Computed values

formula & symmetry & system & functional & remark & result \\
\hline
MgCdSTe & R3m & (11-20) surface, 6.5 Å film & HISS+SOC & - & theoretical band gap 2.83 eV \\
chalcopyrite CdGeAs$_{2}$ & I-42d & substitutional lutetium impurity at the cadmium site, 1/8 substitution & MS0 & doubtful: it includes the strain energy of another functional's geometry & ΔE$_{sub}$ -0.63 eV \\